Calculated properties

compound & symmetry & theory & result \\
\hline
Ca$_6$OSn$_2$ & Fm-3m & r2SCAN & volumetric mass density 3.45 g/cm^3; decomposition energy ΔE$_d$ (compound minus competing phases) 30 meV atom⁻¹; cohesive energy 3.66 eV/atom \\
Cu$_6$NbTaTe$_8$ & P-4m2 & r2SCAN & volumetric mass density 6.57 g/cm^3; decomposition energy ΔE$_d$ (compound minus competing phases) 0 meV atom⁻¹; cohesive energy 3.84 eV/atom \\
indium monoxide (InO) & I4/mmm & r2SCAN & volumetric mass density 5.97 g/cm^3; decomposition energy ΔE$_d$ (compound minus competing phases) -5 meV atom⁻¹; cohesive energy 4.17 eV/atom \\
BaMg$_5$Tl$_2$ & Immm & r2SCAN & volumetric mass density 5.02 g/cm^3; decomposition energy ΔE$_d$ (compound minus competing phases) 8 meV atom⁻¹; cohesive energy 2.06 eV/atom; density of states at the Fermi level 0.36 per eV per atom \\
Al$_3$Sb$_3$Ti$_4$Zr$_6$ & P-62m & r2SCAN & volumetric mass density 6.19 g/cm^3; decomposition energy ΔE$_d$ (compound minus competing phases) -5 meV atom⁻¹; cohesive energy 5.09 eV/atom; density of states at the Fermi level 0.52 per eV per atom \\
Y3TaN4 & Cmmm & r2SCAN & volumetric mass density 7.90 g/cm^3; decomposition energy ΔE$_d$ (compound minus competing phases) 67 meV atom⁻¹; cohesive energy 6.68 eV/atom; density of states at the Fermi level 0.21 per eV per atom \\
Zn2TeSe & R3m & r2SCAN+rVV10 & volumetric mass density 5.55 g/cm^3; decomposition energy ΔE$_d$ (compound minus competing phases) 31 meV atom⁻¹; cohesive energy 2.79 eV/atom \\
La2Ni2Si & Immm & r2SCAN & volumetric mass density 7.03 g/cm^3; decomposition energy ΔE$_d$ (compound minus competing phases) 48 meV atom⁻¹; cohesive energy 4.90 eV/atom; density of states at the Fermi level 0.61 per eV per atom \\
N$_4$SiSnZn$_2$ & Pmn2$_1$ & r2SCAN & volumetric mass density 5.90 g/cm^3; decomposition energy ΔE$_d$ (compound minus competing phases) 21 meV atom⁻¹; cohesive energy 4.26 eV/atom \\
Hf$_2$NZn & P6$_3$/mmc & r2SCAN & volumetric mass density 11.67 g/cm^3; decomposition energy ΔE$_d$ (compound minus competing phases) 96 meV atom⁻¹; cohesive energy 5.79 eV/atom; density of states at the Fermi level 0.37 per eV per atom \\
Li2Cu3 & P-1 & r2SCAN & volumetric mass density 5.16 g/cm^3; decomposition energy ΔE$_d$ (compound minus competing phases) 16 meV atom⁻¹; cohesive energy 2.99 eV/atom; density of states at the Fermi level 0.30 per eV per atom \\
Ba$_6$Ga$_2$O$_{10}$ & I4/m & r2SCAN & volumetric mass density 5.80 g/cm^3; decomposition energy ΔE$_d$ (compound minus competing phases) 28 meV atom⁻¹; cohesive energy 5.12 eV/atom \\